Simulation summary

KZnSb (P-6m2), neutral Zn vacancy (VZn), 24-atom supercell, elemental reference states | WC (remark: doubtful: it includes the strain energy of another functional's geometry) | defect formation enthalpy ΔHf: 1.3 eV
(010) MgCdSSe surface (Pm), t_film = 10.4 Å | GGA-PBEsol | electron affinity (EA): 4.0 eV
ScHfPt4In2 (P-6m2), neutral Sc vacancy (VSc), 32-atom supercell | r2SCAN meta-GGA | near-Fermi-level density of states (DOS, window half-width ≈ 0.4 eV): 0.490 states/eV per atom
(010) CrGa2Sb2 surface (Ibam), t_film = 17.5 Å | TASK | near-Fermi-level density of states (DOS, window half-width ≈ 0.2 eV): 0.237 states/eV per atom | spin polarization near the Fermi level: 33.15 % | largest local magnetic moment (spin contribution): 3.441 μB
CuCo2Sn2 (Pmma) | BLYP | near-Fermi-level density of states (DOS, window half-width ≈ 0.4 eV): 0.704 states/eV per atom | spin polarization near the Fermi level: -9.76 % | largest local magnetic moment (spin contribution): 0.311 μB
CdGaSbTe (R3m), substitutional Sn on the Ga site (SnGa), 1 out of 7 | HSE06 hybrid DFT (remark: doubtful: it includes the strain energy of another functional's geometry) | substitution energy: 1.2 eV
(010) Nb4Ni surface (Fmmm), t_film = 4.3 Å | r2SCAN meta-GGA | specific surface energy: 2.2 J/m^2
K2RuF2Cl4 (C2/m), substitutional Rb impurity at the K site, substituted fraction x = 1/8 | r2SCAN meta-GGA | total magnetization of the cell: 8 μB | largest local magnetic moment (spin contribution): 1.594 μB